r2SCAN meta-GGA run on cobalt disilicide (CoSi2) [Fm-3m], free-standing 1.13 nm thick (110) film, 6 atomic layers, 300 K, current along [1-10], by projection on atomic spheres finished: share of the ballistic conductance (layer 1 from the top, Co/Si) = 21.8 %, share of the ballistic conductance (layer 2 from the top, Co/Si) = 13.4 %, share of the ballistic conductance (layer 3 from the top, Co/Si) = 14.8 %
r2SCAN meta-GGA run on rhodium aluminide (RhAl) [Pm-3m], free-standing 1.12 nm thick (111) film, 13 atomic layers, both faces Al-terminated, 300 K, current along [10-1], by projection on atomic spheres finished: share of the ballistic conductance (layer 1 from the top, Al) = 4.7 %, share of the ballistic conductance (layer 2 from the top, Rh) = 18.5 %, share of the ballistic conductance (layer 3 from the top, Al) = 2.0 %, share of the ballistic conductance (layer 4 from the top, Rh) = 11.7 %, share of the ballistic conductance (layer 5 from the top, Al) = 1.1 %, share of the ballistic conductance (layer 6 from the top, Rh) = 11.2 %
r2SCAN meta-GGA run on Mo [Im-3m], free-standing 0.63 nm thick (100) film, 4 atomic layers, with 10.1 F atoms/nm² adsorbed in an ordered layer on the top face, 300 K, current along [001], by projection on atomic spheres finished: share of the ballistic conductance (on the adsorbed F) = 1.6 %, share of the ballistic conductance (layer 1 from the top) = 26.6 %, share of the ballistic conductance (layer 2 from the top) = 16.1 %, share of the ballistic conductance (layer 3 from the top) = 15.3 %, share of the ballistic conductance (layer 4 from the top) = 40.5 %
r2SCAN meta-GGA run on rhodium (Rh) [Fm-3m], free-standing 0.98 nm diameter [100] nanowire, 21 atoms per repeat, 300 K, current along the wire, by projection on atomic spheres (remark: magnetic here, unlike the bulk, perhaps spuriously; functionals differ widely on its moments) finished: share of the ballistic conductance (on the undercoordinated atoms) = 82.0 %
r2SCAN meta-GGA run on copper dialuminide (CuAl2) [I4/mcm], free-standing 1.41 nm thick (110) film, 13 atomic layers, both faces Al-terminated and cut 1.35 Å above the next Al layer, 300 K, current along [001], by projection on atomic spheres finished: share of the ballistic conductance (layer 7 from the top, Cu) = 18.1 %
r2SCAN meta-GGA run on Cu [Fm-3m], free-standing 1.24 nm thick (111) film, 6 atomic layers, with 9 F atoms/nm² adsorbed in an ordered layer on the top face, 300 K, current along [10-1], by projection on atomic spheres finished: share of the ballistic conductance (layer 6 from the top) = 17.0 %
r2SCAN meta-GGA run on RuAl [Pm-3m], free-standing 0.78 nm thick (111) film, 9 atomic layers, both faces Al-terminated, with 6.5 N atoms/nm² adsorbed in an ordered layer on the top face, 300 K, current along [10-1], by projection on atomic spheres (remark: the adsorbed layer is unstable against desorbing as molecules) finished: share of the ballistic conductance (on the adsorbed N) = 3.9 %, share of the ballistic conductance (layer 1 from the top, Al) = 0.8 %, share of the ballistic conductance (layer 2 from the top, Ru) = 20.8 %, share of the ballistic conductance (layer 3 from the top, Al) = 0.4 %, share of the ballistic conductance (layer 4 from the top, Ru) = 15.8 %, share of the ballistic conductance (layer 5 from the top, Al) = 0.6 %
r2SCAN meta-GGA run on niobium arsenide (NbAs) [I41md], free-standing 2.36 nm thick (001) film, 16 atomic layers, unlike faces with the top one Nb-terminated, 300 K, current along the less conductive in-plane <100> axis, by projection on atomic spheres (remark: magnetic here, unlike the bulk, perhaps spuriously) finished: share of the ballistic conductance (layer 13 from the top, Nb) = 7.8 %, share of the ballistic conductance (layer 14 from the top, As) = 1.8 %, share of the ballistic conductance (layer 15 from the top, Nb) = 10.9 %, share of the ballistic conductance (layer 16 from the top, As) = 10.1 %